First-principles data

Formula & Theory & Al–H distance in the transition state, breaking bond [Å] & abs(ν$_{imag}$) at the TS, rigid slab [cm^-1] & Transition-state net Bader charge of the adsorbate [e] & ZPE correction to E$_a$,fwd [eV] \\
\hline
*AlH(CH$_3$)Br → *Al(CH$_3$)Br + *H on the Al/Sc-terminated Al$_3$Sc(111) facet & rev-vdW-DF2 & 2.09 & 252 & -1.07 & -0.04 \\
*AlH$_2$ → *AlH + *H on the Al/Ni-terminated NiAl(110) facet & rev-vdW-DF2 & 2.51 & 379 & 0.46 & -0.05 \\